r²SCAN on r²SCAN+rVV10 geometries run on F-terminated m-HfO2(-111) (18.3 F nm⁻²), surface Hf atom (bonded to 4 O and 4 F; 2.4 Å below the adsorbate-free surface's top heavy atom; one of 3 alike) beside intact adsorbed Ta(NMe2)5, at a coverage of 0.76/nm² (remark: the surface is metastable, as it has a lower form; a bond of the surface opens) finished: ground-state q_Bader(Hf) = 2.71 e, max–min spread in initial-state Hf 4f7/2 chemical shifts among like atoms = 0.21 eV
r²SCAN on r²SCAN+rVV10 geometries run on a-Si2N2O carrying 1.7 NH2, 3.4 OH and 3.4 NH groups per square nanometre, Hf atom (bonded to 4 Cl, and to 2 N of the surface) of intact adsorbed HfCl4, at a coverage of 0.85/nm² (remark: one small patch, and a learned potential made the glass; the surface is metastable, as it has a lower form) finished: ground-state q_Bader(Hf) = 2.43 e, Hf Bader charge (core-hole state, incl. hole charge) = 2.43 e, ΔN_Bader of the adsorbate (core-hole state minus ground state, overestimates charge transfer) = 0.22
r2SCAN meta-GGA run on cobalt disilicide (CoSi2) [No. 225], Hf substitutional on Co (Hf_Co) finished: Hf Bader charge = 1.23 e, Hf magnetic moment = 0 Bohr magnetons, relaxation volume = 15.6 Å^3, d_min(Hf-Si) = 2.46 angstrom, d_min(Hf-Co) = 3.09 angstrom
r²SCAN on r²SCAN+rVV10 geometries run on AlN (0001) face with adsorbed fluorine (F/top-layer Al atomic ratio = 0.75), Hf atom (bonded to 4 N, and to 2 F of the surface) of intact adsorbed Hf(NMe2)4, at a coverage of 1.00/nm² (remark: the slab has an unscreened polarization field; partly dissociated, with a bond stretched by over 18%; a bond of the surface opens) finished: ground-state q_Bader(Hf) = 2.47 e, Hf Bader charge (core-hole state, incl. hole charge) = 2.47 e, ΔN_Bader of the adsorbate (core-hole state minus ground state, overestimates charge transfer) = 0.18
r2SCAN meta-GGA run on amorphous Ta75Si25 with one Ta atom replaced by Hf, mean of the per-site values (remark: a learned potential made the glass) finished: net Bader charge of Hf = 1.01 e, Bader atomic volume of Hf = 14.4 Å^3, atomic magnetic moment of Hf = 0 Bohr magnetons, shortest Hf–X distance (X = any atom) = 2.57 angstrom
r2SCAN meta-GGA run on orthorhombic Hf0.5Zr0.5O2 capacitor with TiN(111) electrodes and an excess of 5.6 oxygen atoms per nm², Hf atom (bonded to 6 O at 2.05 to 2.40 Å and 1 N at 2.09 Å; 2.1 Å from the defect's centre; 2.8 Å into the orthorhombic Hf0.5Zr0.5O2 from the electrode's outer plane that the polarization points towards) at an O vacancy (1.5 Å outside the electrode's outer plane that the polarization points towards) in a stack (remark: one small model of the interface; the oxide has a head-to-head domain wall; includes a wider rearrangement of the stack; atoms move off their sites) finished: q_Bader(Hf) in the ground state = 2.59 e, change in the atom's electron count on creating its core hole, for bands within about 1 eV of the Fermi level = 0.55
r2SCAN meta-GGA run on Hf_i in a-SiN:H ([H] = 20 at.%), charge +2 e, most stable site in each amorphous cell, cell-averaged (remark: the glass is a bond-switching model) finished: net Bader charge of Hf = 2.45 e, total magnetisation = 0.0 Bohr magnetons
r²SCAN on r²SCAN+rVV10 geometries run on pristine MgO(100), Hf atom (in a molecule with no bond to the surface; bonded to 3 N and 5 C) of intact adsorbed HfCp(NMe2)3, at a coverage of 0.71/nm² finished: ground-state q_Bader(Hf) = 2.29 e, Hf Bader charge (core-hole state, incl. hole charge) = 2.22 e, ΔN_Bader of the adsorbate (core-hole state minus ground state, overestimates charge transfer) = 0.13
r2SCAN meta-GGA run on an extra Hf atom in amorphous Si3N4, charge +4, mean over cells' lowest sites (remark: a learned potential made the glass; the guest binds to a flaw of the glass in some cells) finished: net Bader charge of Hf = 2.49 e, total magnetisation = 0.0 Bohr magnetons
r2SCAN meta-GGA run on Hf atom dissolved interstitially in amorphous Ni55W45, optimized from starting points in the largest free-volume pockets, avg. over sites (remark: a learned potential made the glass) finished: atoms-in-molecules (AIM) charge on Hf in its relaxed site = 1.50 e, Bader volume of Hf at rest = 12.5 Å^3, atomic magnetic moment of Hf at a local energy minimum = 0 Bohr magnetons, shortest Hf–X distance (X = any atom), relaxed geometry = 2.48 angstrom
r2SCAN meta-GGA run on titanium nitride (TiN) [No. 225], cleavage through a sheet of Hf on Ti sites in the (100) plane, Hf sheet, 2.79 per nm² or 1 per 4 primitive cells of the plane, charge-balanced cell, cut between atomic planes 2.12 Å apart, Ti and N outermost on either side, Hf still inside the crystal prior to cleavage finished: Hf Bader charge = 2.12 e, d_min(Hf-N) = 2.152 angstrom, expansion perpendicular to the sheet = 0.10 angstrom
r²SCAN on r²SCAN+rVV10 geometries run on hydroxylated monoclinic ZrO2(-111), with 4.5 bridging OH per nm², Hf atom (bonded to 4 N, and to 2 O of the surface) of intact adsorbed Hf(NEtMe)4, coverage 0.75 per nm² (remark: at best metastable, as a reacted form is lower; a bond of the surface opens) finished: ground-state q_Bader(Hf) = 2.45 e, Hf Bader charge (core-hole state, incl. hole charge) = 2.44 e, ΔN_Bader of the adsorbate (core-hole state minus ground state, overestimates charge transfer) = 0.26
r²SCAN on r²SCAN+rVV10 geometries run on fluorinated β-Ga2O3(010), with 2.9 terminal F and 8.7 bridging F per nm², Hf atom (in Cl3Hf; bonded to 3 Cl, and to 3 F of the surface) of reacted HfCl4 (split into Cl3Hf (on F and Ga) and Cl (on Ga)), coverage 0.73 per nm² (remark: the surface is metastable, as it has a lower form; other products may be lower) finished: ground-state q_Bader(Hf) = 2.54 e, Hf Bader charge (core-hole state, incl. hole charge) = 2.62 e, ΔN_Bader of the adsorbate (core-hole state minus ground state, overestimates charge transfer) = 0.29
r²SCAN on r²SCAN+rVV10 geometries run on H_fcc/Ru(0001) at θ_H = 1, Hf atom (in a molecule with no bond to the surface; bonded to 3 N and 5 C) of intact adsorbed HfCp(NMe2)3, at a coverage of 0.99/nm² (remark: at best metastable, as a reacted form is lower; a charge-transfer final state, so the main line may lie higher) finished: Hf Bader charge (core-hole state, incl. hole charge) = 2.21 e, ΔN_Bader of the adsorbate (core-hole state minus ground state, overestimates charge transfer) = 0.44